m-hafnium dioxide, O vacancy, charge +1, spin 1/2, on the O site with 3 Hf at a mean 2.08 Å, about C1 symmetry, nucleus: Hf with 6 O at 2.03 to 2.22 Å, with the most spin by hybrid DFT (HSE06) (remark: hardly checked against measurements for such a metal; the orbital term is left out, and may be large; the isotropic part lacks core polarization) → isotropic ¹⁷⁷Hf hyperfine coupling a 142 MHz, axial ¹⁷⁷Hf hyperfine coupling b (A∥ = a + 2b) 12.4 MHz
HfZrO4 (space group Pc), interstitial O, polar orthorhombic phase, Hf and Zr in alternate (001) planes, charge -1, spin 1/2, about C1 symmetry, nucleus: Hf with 8 O at 2.05 to 2.33 Å, 4.32 Å from the atom with the most spin by PBEsol on HSE06 geometries (remark: this charge is never the stable one; the isotropic part lacks core polarization) → isotropic ¹⁷⁷Hf hyperfine coupling a 8.15 MHz, axial ¹⁷⁷Hf hyperfine coupling b (A∥ = a + 2b) 3.99 MHz
hafnon (hafnium orthosilicate), substitutional N impurity at the O site, charge 0, spin 1/2, about Cs symmetry, nucleus: Hf with 7 O at 2.10 to 2.29 Å and 1 N at 2.16 Å, 2.16 Å from the atom with the most spin by PBEsol on HSE06 geometries (remark: the isotropic part lacks core polarization) → isotropic ¹⁷⁷Hf hyperfine coupling a -20.2 MHz, axial ¹⁷⁷Hf hyperfine coupling b (A∥ = a + 2b) -0.94 MHz